a single Co adatom on Ta(110) with Bi in a quarter of its top layer was studied in GGA-PBEsol (remark: the same calculation in r2SCAN+rVV10 missed its lab check on metal adatoms; the adatom is metastable, as it's lower once it enters or rearranges the surface; probably depends on the cell's size; functionals disagree on its spin; the added element's arrangement is assumed), where its E_b of the adatom relative to the free atom (negative = bound) equals -5.132 eV.

Within r2SCAN meta-GGA, Si-site C at the commensurate tetragonal MoSi2(110)/TiN(111) heterointerface, N-terminated on the TiN side (substituting for Si 1.3 Å from the interface plane, one solute atom per 0.71 nm², matched at 4:9 surface cells, rotated by 0.1°, TiN strained by 0.9% and 0.6%) (remark: not checked against measurements; an idealized interface, with no sites tried inside the TiN; the solute relaxes over 1 Å off that site) is found to have an E_seg relative to a substitutional site in bulk MoSi2 (negative if bound) of -1.49 eV.

Within optB86b-vdW on r2SCAN geometries, Nb on Ru's site in Ru2Al3 [I4/mmm] (remark: not checked against measurements) is found to have a solution energy of Nb relative to bulk Nb and bulk Ru of 1.73 eV.

Within transition-state theory on r2SCAN+rVV10, the etch step (*Ge)(*Si)(*SiH)GeF + HF(g) → (*Ge)(*SiH)GeF2 + *SiH (HF breaking the Ge-Si back bond) on Si0.5Ge0.5(100)-(2×1), with one H on each dimer atom (at the Ge that starts bonded to F at 1.77, Si at 2.40, Si at 2.46 and Ge at 2.44 Å, whose 2.40 Å bond breaks, 1.22 nm² cell) (remark: this method missed its lab check on barriers; one random arrangement of the alloy) is found to have a log10 of the rate of passage through the TS in s⁻¹ per free site from the gas-phase reactant at 1 Torr and 25 °C of -17.1, a log10 of the rate of passage through the TS in s⁻¹ per free site from the gas-phase reactant at 1 Torr and 250 °C of -8.5, a log10 of the rate of passage through the TS in s⁻¹ per free site from the gas-phase reactant at 1 Torr and 600 °C of -3.8, a log10(k/s⁻¹) for barrier crossing from the adsorbed state at 25 °C of -16.4, a log10(k/s⁻¹) for barrier crossing from the adsorbed state at 250 °C of -4.1 and a log10(k/s⁻¹) for barrier crossing from the adsorbed state at 600 °C of 2.6.

Substitutional Cu on the Sn site in rutile SnO2 [#136] (charge state -1, 2 unpaired electrons, free-carrier scattering neglected, defect concentration 1 × 10²⁰ cm⁻³, directionally averaged) was studied in PBEsol (partly with r2SCAN force constants) + T-matrix and Boltzmann transport (remark: the same calculation in r2SCAN missed its lab check on dopants that give free carriers; the defect's scattering is probably a little low; leaves out scattering by the defect's spin or reorientation), where its lattice thermal conductivity reduction at 300 K equals 15 % and its Δ(1/κ) at 300 K equals 4.7 m K/kW.

Within harmonic transition-state theory on r2SCAN+rVV10//rev-vdW-DF2, the reaction Al(Me-amd)(CH3)2* → Al(CH3)2* + Me-amd* on Al-terminated Ni2Al3(10-11) (Me-amd: N,N'-dimethylacetamidinate) (remark: the same calculation in rev-vdW-DF2 missed its lab check on barriers) is found to have a log10(k_f/s⁻¹) at 200 °C of 7.2, a log10(k_f/s⁻¹) at 300 °C of 8.4, a log10(k_f/s⁻¹) at 400 °C of 9.2, a log10(k_rev/s⁻¹) at 300 °C, per site at unit coverages of 5.5 and a log10 of the reaction probability per gas-surface collision at 300 °C of 0.0.

The etch step (*C)SiF3 + HF(g) → *CH + SiF4(g) (HF breaking the last Si-C back bond; once the site has reacted with 2 HF) on 4H-SiC(0001) surface with each topmost Si atom terminated by one H atom (cell area 0.98 nm²) was studied in HSE06-D3(BJ)//r2SCAN+rVV10 (remark: on the hexagonally stacked one of this polytype's two terraces), where its calculated initial thin-slab band gap including surface states equals 3.42 eV, its highest occupied level of the slab relative to the vacuum level before reaction equals -6.87 eV and its E_LUMO − E_vac of the slab before reaction equals -3.46 eV.

Within HSE06 hybrid DFT, N on O's site next to N on O's site in rutile GeO2 [P42/mnm] (charge 0, spin 1, about C2h symmetry, nucleus: O with 3 Ge at 1.88 to 1.90 Å, 2.69 Å from the atom with the most spin, mean of 4 alike) is found to have a principal component of A(¹⁷O) with the smallest absolute value of 0.12 MHz, a principal component of A(¹⁷O) with the second-largest magnitude of 0.52 MHz, an oxygen-17 hyperfine interaction tensor eigenvalue farthest from zero of -3.18 MHz and a core spin-polarisation contribution to A_iso(¹⁷O) of 0.80 MHz.

The recoil ejection of H2O from the surface of SiO2 α-quartz (0001) with 9.7 Q2 silanols per nm², subsequently modified by adding 4.2 HCl per nm² (one run with H2O recoiling as a unit at an initial 7.016 eV along the outward normal, bound to the surface by 1 O–Si bond, its O starting 3.30 Å below the uppermost atom, 1.44 nm² supercell at 0 K) was studied in r2SCAN molecular dynamics (remark: may be off, as the trajectory didn't conserve energy well), where its ΔPE at 6.47 fs equals 1.77 eV, its ΔPE at 14.95 fs equals 3.48 eV, its ΔPE at 33.98 fs equals 3.64 eV, its ΔPE at 121.77 fs equals 5.16 eV, its ΔPE at 147.99 fs equals 4.85 eV and its ΔPE at 173.53 fs equals 5.13 eV.

Within r2SCAN meta-GGA, Ir at the Σ9 (114)[1-10] symmetric tilt grain boundary in bcc Mo (substituting for Mo 1.3 Å from the boundary plane, one solute atom per 0.84 nm²) (remark: this method missed its lab check) is found to have a segregation energy ΔE_seg from a bulk Mo substitutional site (negative if bound) of -0.99 eV.

Within HSE06 on r2SCAN geometries, an In atom (bonded to 6 O at 2.10 to 2.20 Å) in amorphous 4:1:1 indium-gallium-zinc oxide (quenched structure 5, no defects) (remark: such values missed their lab check, which had only other elements; a learned potential made the glass) is found to have a C_Q(¹¹⁵In) of 121 MHz.

The reaction O-AlEt2* + H2O → O-AlEt(OH)* + C2H6 (co-reactant's ligand exchange; following O-H* + AlEt3 → O-AlEt2* + C2H6; the grafted Al is bonded to two O of the surface) on hydroxylated monoclinic ZrO2(-111), with 4.5 bridging OH per nm² (1.33 nm² cell) was studied in rev-vdW-DF2//r2SCAN+rVV10 (remark: r2SCAN+rVV10 missed its lab check on barriers; a higher saddle may lie on the way; a lower path may exist; other bonds change too; the barrier may be largely the molecule's release from another site), where its reverse barrier from the adsorbed products equals 2.59 eV.

Within r2SCAN with HSE06 band edges, W at an interstitial site in luzonite-type Ga0.75Al0.25As (ordered alloy) (remark: a lower state may be missing) is found to have a ZPL for capture of a valence-band hole (initial charge state 0) of 0.88 eV, a d_FC (hole capture, initial charge state 0) of 0.14 eV, an avg. phonon energy (h⁺ capture at q = 0) of 26 meV, a lower bound to the Huang-Rhys S factor for hole capture at a centre in charge state 0 of 5.6, a classical nonradiative hole-trapping barrier (defect charge 0 before capture) of 0.94 eV and a photoluminescence linewidth at 300 K for recombination of a valence-band hole with the defect in charge state 0 of 0.21 eV.

cyclo[CH2CH2CH2CH2CH2CH2CHCH] adsorbed on Al/Cu-terminated θ-CuAl2(101) was studied in r2SCAN+rVV10//rev-vdW-DF2 (remark: the same calculation in rev-vdW-DF2 missed its lab check), where its adsorption energy E_ads (negative = bound) equals -0.82 eV and its ΔE_f [CH4(g)/H2(g) reference] equals 6.91 eV.

Within r2SCAN+rVV10, the short-circuited VN(111)/wz-GaN(0001)/VN(111) heterostructure with each electrode terminated by its N plane (thickness 8 cation planes, B1-VN strained in plane to the ferroelectric, atomically sharp interfaces, monodomain) (remark: the same calculation in HSE06 missed its lab check; an electrode reconstructed; sensitive to spin; in GaN, electron barriers came out too high and hole barriers too low) is found to have an electron injection barrier at the electrode from which the polarization points away of 0.81 eV, an electron barrier height for polarization directed toward the interface of 1.14 eV, a p-type Schottky barrier with polarisation pointing away from the interface of 1.51 eV and a hole Schottky barrier height with polarization pointing toward the interface of 1.19 eV.

vacancy-compensated ZrO2:Al (space group Pca21, 12.5 at.% Al on a cation basis, 3.12% of O sites empty, dopants filling neighboring cation planes ⊥ c in turn) (crossing pathway (O through the cation planes, via Pbcm), uniform ferroelectric switching in a Zr28Al4O62 supercell at zero stress) was studied in r2SCAN+rVV10 (remark: the polar phase is strongly distorted), where its volume per cation site at the transition state equals 32.67 Å³ and its calculated E_g (at the transition state) equals 4.08 eV.

An O atom (bonded to 2 Ga and 1 Zn; 2.94 Å from the defect) at an O vacancy (charge +2; the missing O was bonded to 2 Ga and 1 Zn; nearest metals Ga at 2.1 Å, Ga at 2.5 Å, Zn at 2.6 Å, Ga at 2.9 Å and Ga at 3.3 Å) in amorphous Ga-Zn oxide (Ga:Zn = 5:1) was studied in r2SCAN meta-GGA (remark: not checked against measurements; a learned potential made the glass; includes a lasting rearrangement of the glass; without the cell's charged background, about 0.2 eV higher per unit of positive charge; with the core hole its sign may differ), where its initial-state contribution to the O 1s binding energy shift from the average over O atoms in the defect-free film equals 0.14 eV and its initial-state O 1s core-level shift (CLS) from the same atom's binding energy in the pristine structure equals 0.28 eV.

The band of the symmetric Mo-O stretch of O bonded to Mo (one mode per cell) at the reacting site after the step O-H* + MoO2Cl2 → O-MoO2Cl* + HCl on a-InGaZnO4 with 6.9 surface OH sites per nm² (1.2 nm² surface cell) was studied in r2SCAN+rVV10 (remark: such values missed their lab check in r2SCAN+rVV10; one small patch, and a learned potential made the glass; the product may have lower forms), where its harmonic frequency ω equals 988 cm-1 and its harmonic frequency with H replaced by D equals 988 cm-1.

Within r2SCAN meta-GGA, a Ga atom (bonded to 4 O; 3.99 Å from the defect) at an O vacancy (charge 0; the missing O was bonded to 1 In, 1 Ga and 1 Zn; nearest metals Ga at 1.5 Å, In at 1.6 Å, Zn at 2.2 Å, Ga at 3.3 Å and Ga at 3.6 Å) in amorphous 1:4:1 indium-gallium-zinc oxide (remark: such values missed their lab check; a learned potential made the glass) is found to have a C_Q(⁷¹Ga) of -14.7 MHz and an electric field gradient asymmetry parameter of 0.53.

NbN [Fm-3m] (in uniaxial strain normal to (110), lateral lattice held) was studied in r2SCAN meta-GGA (remark: in r2SCAN the structure is unstable, or nearly so, even before it's strained), where its elastic strain energy per atom under a tensile strain of 36% equals 867.5 meV per atom, its elastic strain energy per atom under a tensile strain of 39% equals 967.6 meV per atom, its elastic strain energy per atom under a tensile strain of 42% equals 1067.5 meV per atom, its elastic strain energy per atom under a tensile strain of 45% equals 1166.3 meV per atom and its elastic strain energy per atom under a tensile strain of 48% equals 1263.6 meV per atom.

An O atom (neighbours Ga at 1.84 Å (which has 4 O), Ga at 1.86 Å (5 O), Zn at 1.92 Å (3 O); 2.78 Å from the defect) at interstitial H (charge -1; as H on metal; nearest metals Zn at 1.6 Å, Zn at 1.7 Å, Ga at 2.5 Å, Zn at 2.5 Å and Ga at 3.0 Å) in amorphous 2:1:3 indium-gallium-zinc oxide was studied in r2SCAN meta-GGA (remark: such values missed their lab check; a learned potential made the glass; usually not the lowest form at this charge), where its ¹⁷O QCC (C_Q) equals -4.53 MHz and its electric field gradient asymmetry parameter equals 0.62.

A complex of substitutional F on the O site and substitutional Ba on the Hf site in m-HfO2 (on O bonded to 3 Hf at 2.08 Å on average, magnetization 0 μB per cell at charge +1 and 1 μB per cell at charge 0) was studied in HISS (remark: one charge is never the lowest (negative U); this method missed its lab check), where its (0/1+) level relative to the valence band maximum equals 2.04 eV and its (0/1+) level's depth below the conduction band minimum equals 4.53 eV.

Within r2SCAN meta-GGA, a Zn atom (bonded to 4 O; to 5 O without the defect; 3.80 Å from the defect) at interstitial H (charge -1; as a hydroxyl; nearest metals Zn at 2.4 Å, Zn at 2.6 Å, In at 2.7 Å, In at 2.8 Å and In at 2.8 Å) in amorphous In-Zn oxide (In:Zn = 2:1) (remark: such values missed their lab check; a learned potential made the glass; it may ionize in a larger cell; metals trap two of the electrons, and in HSE06 such forms are almost never as stable as charge +1) is found to have a ⁶⁷Zn C_Q of -22.3 MHz and an electric field gradient asymmetry parameter of 0.29.

Within RPBE on r2SCAN geometries, Bi migration by the vacancy mechanism in MoP [P-6m2] (on P's site, paired with a vacancy of P) (remark: not checked against measurements) is found to have a solute–vacancy binding enthalpy at 0 K (positive when the pair is bound) of 0.16 eV.

OH⁻-induced Ge-H bond rupture in the GeH2(SiH3)-H cluster of SiGe, with N(CH3)4⁺, in water (reactants plus 3 explicit H2O, preformed etchant complex conc. 1 M, direct non-adduct route) was studied in PBE0-D3(BJ)/SMD//B3LYP-D4 (remark: this method missed its lab check; in ωB97M-V/SMD it lies below a neighboring minimum, so is no barrier from that side), where its Gibbs free energy of the second transition state (H transfer) relative to the separated reactants at 25 °C equals 99.4 kJ mol⁻¹.

Within TASK on r2SCAN geometries, GaP (F-43m) with O on 6.25% of the P sites (1.5×10²¹ cm⁻³) (periodic array of neutral dopants, at the undoped r2SCAN lattice, no spin-orbit coupling) (remark: not checked against measurements) is found to have a calculated change in the gap between the host-like VBM and CBM on doping of 0.249 eV.

Within r2SCAN+rVV10, the band of the C-H stretch of CH2 bonded to C and N (mixed with the symmetric C-H stretch of CH3 bonded to N; the lower in wavenumber of 2 such; 2 modes per cell) at the reacting site before the step N-Hf(NH2)(NEtMe)2* + NH3 → N-Hf(NH2)2(NEtMe)* + HNEtMe (earlier: Hf(NEtMe)4 binds at N-H and loses NEtMe as HNEtMe, then NH3 replaces the grafted group's NEtMe with NH2, releasing HNEtMe) on β-Si3N4(0001) with 6.0 NH2/nm² and 6.0 NH/nm² (1.5 nm² surface cell) (remark: such values missed their lab check in r2SCAN+rVV10) is found to have a lowest harmonic normal-mode frequency within the band of 2904 cm-1 and a max. harmonic freq. in the band of 2912 cm-1.

Within PBE0-D3(BJ)//ωB97X-D3(BJ), the ligand redistribution AlH(CH3)Cl(g) + SiH4(g) → AlH2Cl(g) + SiH3CH3(g) (remark: not checked against measurements) is found to have a heat of reaction ΔH at 298 K of 8.8 kJ mol⁻¹.

an O vacancy near the interface of SiO2 on the polar faces of GaN (2.8 Å into the amorphous SiO2 from interface 2, the N face, (000-1), of GaN against SiO2, total charge 0, reaction: Si-Si + H2 → Si-H + H-Si) was studied in HSE06 hybrid DFT (remark: one path at one site in one model; not checked against measurements), where its E_TS − E_IS equals 1.11 eV, its E_a,rev equals 2.87 eV and its reaction energy equals -1.76 eV.

The ligand transfer Cl* + H(Me2amd) → Me2amd* + HCl (Me2amd = N,N'-dimethylacetamidinate), which hands Me2amd to a top Co atom (originally bonded to 5 Cl) on (10-14) facet of CoCl2 (1.49 nm² supercell) was studied in RPBE//r2SCAN+rVV10 (remark: r2SCAN+rVV10 missed its lab check on barriers; a lower path may exist; the product has a lower form; the saddle may be that of another motion), where its overall energy barrier, desorption included (largest energy rise from any state to any later state) equals 1.79 eV.

Within rev-vdW-DF2//r2SCAN+rVV10, initially clean ZrN(100) after adsorption of 19.1 Cl atoms per nm² (0.84 nm² supercell) (remark: a rebuilt layer, which a real surface needn't reach; its electronic state is in doubt; the slab may be too thin) is found to have a surface work function of 4.63 eV and a Φ(modified) − Φ(unmodified) of 1.91 eV.

Within finite-field PBEsol, those unreacted Si-H bonds that were held in place (4 per cell) around the step Si-H* + Hf(NEtMe)4 → Si-Hf(NEtMe)3* + HNEtMe on Si(111), with one H on each top Si atom (1.2 nm² cell) (remark: not checked against measurements; each bond is taken as a local mode) is found to have a total IR intensity of their stretching modes before the reaction step (electric field normal to the surface) of 46 km/mol.